Compound, Case, Method, Remark, Lower limit of log10(uptake rate on TiN(100) / uptake rate on Si3N4) at 250 °C, Lower limit of log10(uptake rate on TiN(100) / uptake rate on Si3N4) at 350 °C, log10(r_TiN(100)/r_Si3N4) upper bound (250 °C), log10(r_TiN(100)/r_Si3N4) upper bound (350 °C)
clean TiN(100) slab versus an a-Si3N4 slab with mixed termination (4.3 NH2 + 4.3 NH per nm²), "initial uptake of tricarbonyl(2,3-dimethylbutadiene)ruthenium after the inhibitor acetylacetone (enol) (100 Pa; a layer with a one-molecule gap in each cell wherever it stays), partial pressure of the precursor: 10 Pa", transition-state theory on rev-vdW-DF2//r2SCAN+rVV10 (no better than guessing on published processes), "this method missed its lab check on sticking probabilities; first steps on ideal surfaces, not a film's selectivity; one patch of a glass that a learned potential made; the limits are for a further step that takes 1 s or no time; the slab has a lower form; this approach missed its lab check on selectivity; uptake on TiN(100) may be too low", -5.7, -7.3, -2.9, -2.8